Computed values

SrCu₂F₆ [P3̄1m], on the lattice of SrNi2F6 | r²SCAN (remark: doubtful: the result may have an error that comes from the set-up or the analysis; without LO-TO splitting) | highest-frequency Γ mode without LO–TO splitting: 687 cm^-1